hybrid DFT (HSE06) run on diamond cubic Si (Fd-3m), Se on Si's site next to interstitial Ni, charge +1, spin 1/2, about Cs symmetry, nucleus: Si with 4 Si at 2.35 to 2.36 Å, 9.17 Å from the atom with the most spin (remark: probably depends on the cell's size; the isotropic part lacks core polarization) finished: ²⁹Si HFC A_xx (principal value of smallest magnitude) = -14.6 MHz, ²⁹Si principal hyperfine coupling constant (intermediate in magnitude) = -14.7 MHz, ²⁹Si HF tensor principal value A_ii (largest in magnitude) = -17.4 MHz